| crystal | symmetry | case | theory | remark | result |
|---|---|---|---|---|---|
| Sc2Co3Ir3B4 | Cmmm | - | PBEsol | - | DOS near EF (about ±0.4 eV) 0.510 states/eV per atom; Hill-averaged shear modulus GH 127.5 GPa; VRH Young's modulus 328.1 GPa; highest Γ-point phonon frequency of the simulation cell 813.4 cm⁻¹; νH 0.287; speed of sound (longitudinal, polycrystalline) 6.310 km s⁻¹ |
| WTaAl10 | P312 | - | HSE06 | - | DOS near EF (about ±0.4 eV) 0.244 states/eV per atom |
| ZrSiTe | P4/nmm | - | r2SCAN+rVV10 | - | DOS near EF (about ±0.4 eV) 0.212 states/eV per atom |
| Sr2AgAuBi2 | Cm | - | TASK | - | DOS near EF (about ±0.4 eV) 0.042 states/eV per atom |
| La4Rh4PbSi3 | I4mm | - | HSE06 | - | DOS near EF (about ±0.4 eV) 0.379 states/eV per atom |
| Ti2FeCoAl8 | I4/mmm | fixed Mn2FeCoAl8 cell | r2SCAN | - | DOS near EF (about ±0.4 eV) 0.415 states/eV per atom; spin polarization near EF 14.07 %; largest local magnetic moment (spin contribution) 1.065 μB |
| CGe2Pb5 | I-42m | - | r2SCAN | - | DOS near EF (about ±0.4 eV) 0.238 states/eV per atom; highest Γ-point phonon frequency of the simulation cell 440.9 cm⁻¹ |
| CaMg2Y3Te3Se3 | Cm | - | r2SCAN+SOC | - | DOS near EF (about ±0.4 eV) 0.423 states/eV per atom |
| VW2NbSi8 | P4/mmm | - | LAK | - | DOS near EF (about ±0.4 eV) 0.248 states/eV per atom |
| CaRhN | P42/mmc | - | TPSS | - | DOS near EF (about ±0.4 eV) 0.444 states/eV per atom |
| Ca2Zn4Al3Ga | C222 | - | PBEsol | - | DOS near EF (about ±0.4 eV) 0.349 states/eV per atom; highest Γ-point phonon frequency of the simulation cell 299.1 cm⁻¹; mixing energy relative to CaZn2Al2 and CaZn2Ga2 in the I4/mmm structure -1.203 meV atom⁻¹ |
| MnNi | Pmma | fixed MnPt cell | r2SCAN | - | DOS near EF (about ±0.4 eV) 0.639 states/eV per atom; highest Γ-point phonon frequency of the simulation cell 194.7 cm⁻¹; largest local magnetic moment (spin contribution) 4.186 μB |
| Y2Sc2Se3S | Pm | - | r2SCAN | - | DOS near EF (about ±0.4 eV) 0.366 states/eV per atom; highest Γ-point phonon frequency of the simulation cell 324.1 cm⁻¹; mixing energy relative to YScSe2 and YScS2 in the R3m structure -15.02 meV atom⁻¹ |
| MgOsO4 | P2/c | - | HSE06 | - | DOS near EF (about ±0.4 eV) 0.257 states/eV per atom |
| Sr2Mg2CdAgSn4 | C222 | - | HSE06 | - | DOS near EF (about ±0.4 eV) 0.205 states/eV per atom; Hill-averaged shear modulus GH 24.65 GPa; VRH Young's modulus 62.50 GPa; highest Γ-point phonon frequency of the simulation cell 231.4 cm⁻¹; νH 0.268; speed of sound (longitudinal, polycrystalline) 3.740 km s⁻¹ |
| CoIrPt8 | P4/m | - | revTPSS | - | DOS near EF (about ±0.4 eV) 1.244 states/eV per atom; spin polarization near EF -8.75 %; largest local magnetic moment (spin contribution) 2.114 μB |
| WIn2PO8 | Cmmm | - | TPSS | - | DOS near EF (about ±0.4 eV) 0.205 states/eV per atom |
| CuHgAl4 | P4/mmm | - | OFR2 | - | DOS near EF (about ±0.4 eV) 0.293 states/eV per atom |
| MgMnAu3Sn | R3m | - | r2SCAN | not the ground state | DOS near EF (about ±0.4 eV) 0.386 states/eV per atom; spin polarization near EF -25.89 %; highest Γ-point phonon frequency of the simulation cell 242.6 cm⁻¹; largest local magnetic moment (spin contribution) 4.359 μB |
| CoCN2 | P63/mmc | - | r2SCAN-L | doubtful: a missing or small moment may come from starting with too little spin, or none | DOS near EF (about ±0.4 eV) 0.363 states/eV per atom |
| HfMnCu3Zn | R3m | - | PBEsol | not the ground state | DOS near EF (about ±0.4 eV) 0.766 states/eV per atom; spin polarization near EF -43.78 %; Hill-averaged shear modulus GH 59.64 GPa; VRH Young's modulus 157.4 GPa; highest Γ-point phonon frequency of the simulation cell 364.0 cm⁻¹; largest local magnetic moment (spin contribution) 2.553 μB |
| L11 PdAg | R-3m | - | AM05 | - | DOS near EF (about ±0.4 eV) 0.986 states/eV per atom |
| ZrTiTa2Si2 | P4mm | - | r2SCAN-L | - | DOS near EF (about ±0.4 eV) 0.506 states/eV per atom; mixing energy relative to ZrTaSi and TiTaSi in the P4/nmm structure 14.13 meV atom⁻¹ |
| TaNb2AlB8 | P6/mmm | - | MS2 | - | DOS near EF (about ±0.4 eV) 0.242 states/eV per atom |